Calculated properties

At the HSE06 level, La-site Y in hexagonal La2O3 (charge +1, spin 1/2, about C1 symmetry, nucleus: La with 7 O at 2.30 to 2.85 Å, 2.85 Å from the atom with the most spin) (remark: the isotropic part lacks core polarization) shows a principal ¹³⁹La hyperfine value (smallest in size) of -3.77 MHz, a principal ¹³⁹La hyperfine value (middle in size) of -30.2 MHz and a principal ¹³⁹La hyperfine value (largest in size) of -30.8 MHz.